Calculated properties

Task: estimate the DFT-r2SCAN result for an ordered alloy with P on 1 of 16 Ge sites in Ge (Fd$\bar{3}$m) (charge-neutral Ge$_{15}$P cell with F$\bar{4}$3m symmetry, sheared on the (111) plane in the [11$\bar{2}$] direction, remaining stresses relaxed to zero).
Answer: interatomic distance of the Ge-Ge neighbours stretched most by the load at 38.5% strain in shear 2.564 Å, interatomic distance of the Ge-Ge neighbours stretched most by the load at 42% strain in shear 2.579 Å and interatomic distance of the Ge-Ge neighbours stretched most by the load at 45.5% strain in shear 2.589 Å